Simulation summary

Compound & Symmetry & Case & Theory & Remark & Direct multiphonon-emission cross section for conduction-band electron capture at room temperature, q = -1 [cm²] \\
\hline
α-Al2O3 & R-3c & Tc on Al's site, net spin 1 μB at charge -1 and 0 μB at charge -2 & HISS + one-dimensional multiphonon theory with HSE06 coupling & a lower electronic state was found; such values missed their lab check badly, and real capture can be far faster & 7.6e-19 \\